Computed values

Sr2ZnWO6 (strontium zinc tungstate) (P21/c), -1% isotropic strain within the (001) plane | MACE-MPA-0 (machine-learned potential) | E(ε) − E(0) 1.309 meV atom⁻¹ | average in-plane normal stress (+ tensile, − compressive) -1.630 GPa
CaGa2C2 (P2/m) | DFT-r2SCAN (remark: doubtful) | ΔH_f 0.40 eV atom⁻¹
ZrS2 (zirconium disulfide) (P42/nmc) | LDA (VWN) (remark: doubtful: it includes the strain energy of another functional's geometry) | energy per atom referenced to the P21/c structure 170.8 meV atom⁻¹
CrPtAs (P-62m) | DFT-r2SCAN (remark: doubtful: it includes the strain energy of another functional's geometry) | ΔH_f -0.30 eV atom⁻¹
ordered Sn1.5Ge1.5N4 (Pm), -3% isotropic strain within the (001) plane | DFT-PBEsol | E(ε) − E(0) 17.54 meV atom⁻¹ | average in-plane normal stress (+ tensile, − compressive) -6.782 GPa
Sn3Se4S2, 2D slab, uniaxial strain ε_yy = +2%, y in-plane and ⊥ shortest lattice vector | DFT-PBEsol | conduction-band effective mass 0.33 mₑ
Pb3ZnTe4 (R-3m) | DFT-PBE | cell volume per atom 32.3 Å3/atom
Co3Pd (C2/m), in the ferromagnetic phase | DFT-PBEsol | unit-cell parameter a 8.382 Å | unit cell dimension b 2.567 Å | c lattice constant 4.404 Å | theoretical density 10.12 g/cm³ | mean nearest-neighbour distance 2.457 Å | conventional unit-cell parameter β 101.2 deg
ordered WS0.5Se0.5Te (P3m1), -1.5% isotropic strain within the (0001) plane | SevenNet-0+D3(BJ) (machine-learned potential) | lowest zone-center optical phonon frequency (negative if imaginary) 15.22 cm^-1
MgCd2Zn3O6 (R3) | SevenNet-l3i5 (machine-learned potential) | Hill shear modulus 30.76 GPa | VRH-averaged elastic modulus E 84.38 GPa | single-crystal elastic constant C11 152.2 GPa | single-crystal elastic constant C12 90.77 GPa | single-crystal elastic constant C13 84.58 GPa | single-crystal elastic constant C33 162.2 GPa
WVO4 (P21/c), spins ferromagnetic | DFT-r2SCAN | average DOS within approximately ±0.4 eV of the Fermi level 0.332 states/eV per atom | electron spin polarization in an energy window around E_F 51.83 % | largest on-site spin moment 1.975 μ_B
TiSnS4, sheet, +1.2% biaxial strain in its plane | DFT-PBE | mean nearest-neighbour distance 2.494 Å | separation of the outermost nuclei along the surface normal 2.863 Å | min. S–1NN distance 2.462 Å | maximum first-shell bond length around sulfur 2.640 Å